{"formula": "CrGe", "sg": "P6/mmm", "case": "(10-10) surface, 18.6 Å film", "xc": "DFT-PBEsol", "near-Fermi-level density of states (DOS, window half-width ≈ 0.2 eV) [states/eV per atom]": 0.826}